Task: estimate the r²SCAN+rVV10 shifted to the HSE06 gap result for K2LiSrCl5 [#36].
Answer: n_∞ 1.62, high-frequency relative permittivity 2.62, 589 nm refractive index 1.64, birefringence in the long-wavelength limit 0.011, birefringence at 589 nm 0.011 and V_d 51

Q: What does r²SCAN give for La2Ir4GaGe3 [#115]?
A: The bulk modulus K is 159 GPa.

Task: estimate the r²SCAN result for Nb3Al2 [#127].
Answer: average Bader volume of Nb 18.6 Å3 and average Bader volume of Al 14.1 Å3

Q: What does r²SCAN give for AgGa8Al5 [#82]?
A: The shortest Ga–Al distance is 2.58 Å, the shortest Ga–Ga distance is 2.62 Å and the shortest Ag–Ga distance is 2.72 Å.